[HSE06 hybrid DFT] HfZrO4 [Pc], Al-Mg pair (Al_Hf–Mg_Hf), atomically ordered alloy (remark: the host may rearrange around Al_Hf–Mg_Hf(+1); a lower state of Al_Hf–Mg_Hf(+1) may be missing; the host may rearrange around Al_Hf(+1); the host may rearrange around Mg_Hf(+1); a lower state of Mg_Hf(+1) may be missing): E_bind (> 0 is attractive) for Fermi level at the host's own trapped hole's level = 1.31 eV
[r2SCAN meta-GGA] low quartz (SiO2), B-Mg pair (B_Si–Mg_Si) (remark: B_Si–Mg_Si(-3) may not be converged): E_bind (> 0 is attractive) for B_Si[-1] + Mg_Si[-2] → (B_Si–Mg_Si)[-3] = -2.03 eV
[HSE06 hybrid DFT] GaN, Ca-Mn pair (Ca_Ga–Mn_Ga): E_bind (> 0 is attractive) for Ca_Ga[0] + Mn_Ga[+1] → (Ca_Ga–Mn_Ga)[+1] = 1.21 eV, E_bind (> 0 is attractive) for Ca_Ga[-1] + Mn_Ga[+1] → (Ca_Ga–Mn_Ga)[0] = 0.85 eV, E_bind (> 0 is attractive) for Ca_Ga[-1] + Mn_Ga[0] → (Ca_Ga–Mn_Ga)[-1] = 0.37 eV, E_bind (> 0 is attractive) for Ca_Ga[-1] + Mn_Ga[-1] → (Ca_Ga–Mn_Ga)[-2] = -0.46 eV
[HSE06 hybrid DFT] HfO2 [Pca21], Ta on Hf's site next to Y on Hf's site (remark: some electrons of Ta_Hf–Y_Hf(-5) may be the host's own; Ta_Hf–Y_Hf(-5) may not be converged; some electrons of Ta_Hf(-4) may be the host's own): E_bind (> 0 is attractive) for Ta_Hf[-4] + Y_Hf[-1] → (Ta_Hf–Y_Hf)[-5] = -0.40 eV